| Crystal | Symmetry | Method | Result |
|---|---|---|---|
| BaPd4B | Pnma | r²SCAN | elastic constant (C44) 31.4 GPa; elastic constant (C55) 50.5 GPa; elastic constant (C66) 33.8 GPa |
| C23H28NO3P | P1 | r2SCAN+rVV10 | elastic constant (C45) 0.9 GPa; elastic constant (C46) -0.1 GPa; elastic constant (C56) -0.5 GPa |
| Sr2LaInSe4 | P2/m | r2SCAN+rVV10 | elastic constant (C11) 74.9 GPa; elastic constant (C12) 22.0 GPa; elastic constant (C13) 35.8 GPa; elastic constant (C22) 78.9 GPa; elastic constant (C23) 34.2 GPa; elastic constant (C33) 73.4 GPa |
| Mg6Rh5Ag | Cmmm | r²SCAN | elastic constant (C11) 205 GPa; elastic constant (C12) 59.9 GPa; elastic constant (C13) 89.1 GPa; elastic constant (C22) 204 GPa; elastic constant (C23) 89.1 GPa; elastic constant (C33) 171 GPa |